Mg$_{6}$SSe$_{5}$ (No. 12) by MACE-MPA-0 (machine-learned potential) → bulk modulus K 63 GPa
Ti2Co3NiSi2Ge2 (C2) by PET-OMat-S (machine-learned potential) → bulk modulus K 161 GPa